{"formula": "Ta5MoSi2", "sg": "P-4m2", "xc": "DFT (PBEsol)", "remark": "doubtful", "room-temperature resistivity [μΩ·cm]": 109.5}
{"formula": "A15 tantalum metal", "xc": "DFT (PBEsol)", "room-temperature resistivity [μΩ·cm]": 82.3, "experiment": "Ta (Im-3m): resistivity 12.3 μΩ cm (298 K, electrical conductivity)"}
{"formula": "ordered WGe0.5Si1.5", "sg": "P4/mmm", "xc": "DFT (PBEsol)", "room-temperature resistivity [μΩ·cm]": 13.7}
{"formula": "MgLaCu2Ge2", "sg": "P-3m1", "xc": "DFT (r2SCAN)", "room-temperature resistivity [μΩ·cm]": 22.8}
{"formula": "ordered Ti3In0.5Ga0.5", "sg": "P-6m2", "xc": "DFT (r2SCAN)", "remark": "doubtful", "room-temperature resistivity [μΩ·cm]": 65.1}
{"formula": "Ta2VN3", "sg": "P63/mmc", "xc": "DFT (r2SCAN)", "room-temperature resistivity [μΩ·cm]": 63.3}
{"formula": "HfTiN2", "sg": "P-3m1", "xc": "DFT (r2SCAN)", "room-temperature resistivity [μΩ·cm]": 22.2}
{"formula": "Ca3ZnAl3Ga2", "sg": "P-62m", "case": "on the lattice of Ca3ZnAl3Sn2", "xc": "DFT (r2SCAN)", "room-temperature resistivity [μΩ·cm]": 48.2}